Computed values

hybrid DFT (HSE06) gives an O vacancy with Mg in place of Hf beside it near the interface of monoclinic HfO2(001) on amorphous SiO2 (0.2 Å into the monoclinic HfO2 from interface 1) (remark: one site in one model; the defect moves or rebonds away from this site; a nearby site is lower; a lower state of another sort isn't counted; a hybrid's energy for a metal is a doubtful reference; not checked against measurements) a passivation reaction energy (negative if exothermic) exchanging atoms with hcp Mg and hcp Hf (Fermi level at mid-gap of monoclinic HfO2) of 5.64 eV.